Calculated properties

Task: estimate the r2SCAN result for La2GeS (#141).
Answer: magnetic moment 0.00 μB/atom

Task: estimate the r2SCAN+rVV10 result for AgInTeSe (Pna21).
Answer: formation energy -0.40 eV/atom

Task: estimate the r2SCAN result for the (01-12) face of Bi3InY2 (#164).
Answer: work function 4.16 eV

Q: What does Boltzmann equation in PET-OMat, on a structure that the potential relaxed and DFT didn't give for Ga2AuCuTe4 (#82) (temperature: 300)?
A: The share of the lattice thermal conductivity that is tunnelling between modes at 300 K by the Boltzmann equation in a learned potential is 7.07 %, the share of the heat-carrying phonons' scattering that is by four-phonon collisions at 300 K by the Boltzmann equation in a learned potential is 22.2 %, the free path beyond which half of the heat is carried at 300 K by the Boltzmann equation in a learned potential is 33.4 nm, the lattice thermal conductivity along a at 300 K by the Boltzmann equation in a learned potential is 1.28 W/(m K), the lattice thermal conductivity along b at 300 K by the Boltzmann equation in a learned potential is 1.28 W/(m K) and the lattice thermal conductivity along c at 300 K by the Boltzmann equation in a learned potential is 1.18 W/(m K).

Task: estimate the r2SCAN result for the (110) face of ordered Hf0.5Ti0.5O2 (#141).
Answer: surface energy 0.94 J/m2

Q: What does Boltzmann equation in the hybrid HSE06, with Pt's mass set to 106.4 give for PtCuO2 (#53) (temperature: 300, mass of: Pt, mass: 106.4) (remark: without scattering by spins)?
A: The lattice thermal conductivity along b at 300 K by the Boltzmann equation in HSE06, with one element's mass changed is 61.59 W/(m K) and the lattice thermal conductivity along c at 300 K by the Boltzmann equation in HSE06, with one element's mass changed is 68.68 W/(m K).

Task: estimate the r2SCAN+rVV10 result for BiSnCs5P2 (#14).
Answer: shear modulus 10 GPa and Young's modulus 24 GPa

Q: What does r2SCAN+rVV10 give for Hg2TeI2 (#19)?
A: The magnetic moment is 0.00 μB/atom.

Q: What does phonons alone in r2SCAN, at 300 K give for ZnNiY2 (#225) (spin-orbit: if heavy)?
A: The phonon-limited resistivity at 300 K is 29.98 μΩ cm and the mean free path of electrons at 300 K in r2SCAN, with any correction for spin-orbit coupling is 5.2 nm.

Q: What does at 0 K, r2SCAN+rVV10 give for Sb2Se5 (antimony pentaselenide) (#40)?
A: The largest clamped Pockels coefficient r is 27.99 pm/V, the largest clamped n³r is 767.7 pm/V and the clamped n³r over the permittivity along the field in the best direction is 34.96 pm/V.

Task: estimate the r2SCAN result for the (20-23) face of Li8Sb (#164).
Answer: work function 2.87 eV

Q: What does HSE06 give for GaVO4 (P212121)?
A: The theoretical least direct gap is 5.02 eV.

Q: What does r2SCAN+rVV10 give for the (10-13) face of Nb5Zr (#164)?
A: The work function is 4.18 eV.

Q: What does PBEsol give for CaY3O2N2 (P4/mmm) (compare: mixture)?
A: The volume in PBEsol is 13.86 Å³ per atom and the formation energy in PBEsol is -2.452 eV per atom.

Q: What does Boltzmann equation in PET-MAD, on a structure that the potential relaxed and DFT didn't give for HfS3 (hafnium trisulfide) (#11) (temperature: 300)?
A: The mean lattice thermal conductivity at 300 K by the Boltzmann equation in a learned potential is 10.47 W/(m K), the lattice thermal conductivity in its best direction at 300 K by the Boltzmann equation in a learned potential is 21.50 W/(m K), the lattice thermal conductivity in its worst direction at 300 K by the Boltzmann equation in a learned potential is 0.72 W/(m K), the ratio of the best direction's lattice thermal conductivity to the worst's at 300 K by the Boltzmann equation in a learned potential is 29.73, the mean lattice thermal conductivity with one isotope of each element at 300 K by the Boltzmann equation in a learned potential is 10.56 W/(m K) and the mean width of the phonons, as a share of their frequency, at 300 K by the Boltzmann equation in a learned potential is 1.30 %.

Q: What does HSE06 give for ScAgSe2 (#166)?
A: The theoretical band gap is 1.92 eV.

Q: What does r2SCAN give for the (10-11) face of CrSi2-type tantalum digermanide?
A: The work function is 4.56 eV.

Task: estimate the r2SCAN result for the (210) face of KAuO2 (potassium aurate) (#47).
Answer: surface energy 0.32 J/m2

Q: What does r2SCAN give for Sc4AsSe3 (#139)?
A: The formation energy is -1.79 eV/atom.

Task: estimate the r2SCAN result for CsIr3Te8 (P-1).
Answer: theoretical band gap 0.22 eV

Task: estimate the r2SCAN+U result for Hf3V4O16 (P-1) (no spin).
Answer: shear modulus 50.2 GPa and Young's modulus 134 GPa

Q: What does r2SCAN+U give for Cu3SnO4 (C2/m)?
A: The density is 6.15 g/cm³ and the energy above competing phases is 28 meV/atom.

Task: estimate the r2SCAN result for TaFe7O12 (#1).
Answer: volume 10.4 Å³/atom

Q: What does r2SCAN+rVV10 give for AlGaGeSiAs2 (#186)?
A: The formation energy is -0.31 eV/atom.

Task: estimate the derived from AMSET without the carriers' screening of phonons (r2SCAN's bands fitted to HSE06's, with spin-orbit coupling), and from the phonons' Boltzmann equation (r2SCAN) result for Bi3LaBa3 (#161) (temperature: 300).
Answer: peak figure of merit with holes at 900 K for the lattice scaled from 300 K 0.91

Task: estimate the r2SCAN+rVV10 result for KGaBiSb3 (Pnma).
Answer: volume 33.1 Å³/atom

Q: What does r2SCAN+U, with HSE06's ε∞ give for Mn2LaKO6 (#225)?
A: The highest vibration at Γ, with the longitudinal shift is 794 cm⁻¹ and the largest principal refractive index is 2.74.

Q: What does r2SCAN+U, with HSE06's ε∞ give for GaFeBi2O6 (#146)?
A: The largest longitudinal piezoelectric voltage coefficient is 132.4 mV m/N, the largest coupling of a longitudinal thickness vibration is 38.9 %, the largest coupling of a shear thickness vibration is 66.8 % and the largest harvesting figure e31,f²/ε is 73.2 GPa.

Task: estimate the PBEsol result for the (100) surface of Pd4H3 (Cmmm).
Answer: surface energy 1.28 J/m2

Task: estimate the r2SCANh result for Mo2Pb3O9 (#166).
Answer: volume 12.9 Å³/atom

Task: estimate the r2SCAN result for the (310) face of perovskite potassium tantalate.
Answer: surface energy 1.11 J/m2

Q: What does r2SCAN give for VTi4C5 (#166)?
A: The volume is 9.9 Å³/atom.